Calculated properties

When Nb5Cu4Ge4 (I4/m) is calculated with r2SCAN meta-GGA, the reflectivity at 450 nm is 47 %, the reflectivity at 550 nm is 49 %, the reflectivity at 633 nm is 51 % and the reflectivity at 650 nm is 52 %.

We ran r2SCAN meta-GGA on Sr<sub>2</sub>Ir<sub>3</sub>PtGe<sub>4</sub> (P-4m2) and found that its ρ × λ (worst axis) is 41.6 ×10⁻¹⁶ Ω m².

We ran r2SCAN meta-GGA on BaSrSn (F-43m) and found that its electron density-of-states effective mass is 2.3 mₑ, its conduction band effective density of states N<sub>c</sub> at 300 K is 8.5e+19 cm^-3, its energy separation to the next conduction band is 1.02 eV, its effective hole mass is 1.5 mₑ, its density of states effective mass of holes is 5.1 mₑ and its effective density of states in the valence band at 300 K is 2.9e+20 cm^-3.

When La<sub>4</sub>AuBr<sub>5</sub> (C2/m) is calculated with r2SCAN+rVV10, the plasma frequency ω<sub>p</sub> is 1.68 eV, the root-mean-square Fermi velocity is 2.86 ×10⁵ m/s, the λ × ρ<sub>0</sub> is 53.0 ×10⁻¹⁶ Ω m², the smallest principal plasma frequency is 0.69 eV, the maximum plasma energy ħω_p is 2.07 eV and the best-axis ρλ is 36.9 ×10⁻¹⁶ Ω m².